Calculated properties

At the TM level, B₂AsSb (P-4m2) (strained +4.5% in shear between [100] and [001]) shows an energy relative to the unstrained cell of 11.76 meV/atom and a shear stress of 5.386 GPa.
At the rev-vdW-DF2 level, antiperovskite Ca3SnO (Pm-3m) (+1.5% biaxial strain in the (111) plane, other dimensions held) shows an energy relative to the unstrained cell of 4.541 meV/atom and a mean in-plane stress, positive in tension of 2.083 GPa.
According to r²SCAN+D3(BJ), the niobium phosphide NbP₂ (C2/m) (+0.5% biaxial strain parallel to (001)) has an energy relative to the unstrained cell of 0.814 meV/atom and a mean in-plane stress, positive in tension of 1.622 GPa.
At the MACE-MPA-0 (machine-learned potential) level, Al4NP2Sb (P-4m2) (-1.6% biaxial strain in the (110) plane) shows an energy relative to the unstrained cell of 3.969 meV/atom and a mean in-plane stress, positive in tension of -2.090 GPa.
At the PBEsol level, tetragonal SrC2 (I4/mmm) (-4.5% biaxial strain in the (001) plane) shows an energy relative to the unstrained cell of 34.26 meV/atom and a mean in-plane stress, positive in tension of -7.230 GPa.
According to r²SCAN+D3(BJ), InCl2Br (C2/m) (+3% shear strain between [010] and [001]) has an energy relative to the unstrained cell of 0.622 meV/atom and a shear stress of 0.236 GPa.
At the r²SCAN level, CdSn₂Se₂Te (P3m1) (+1.5% biaxial strain parallel to (0001)) shows an energy relative to the unstrained cell of 2.895 meV/atom and a mean in-plane stress, positive in tension of 1.122 GPa.
According to r²SCAN, CaGe2O5 (P-1) (-1% biaxial strain in the (100) plane) has an energy relative to the unstrained cell of 2.200 meV/atom and a mean in-plane stress, positive in tension of -3.130 GPa.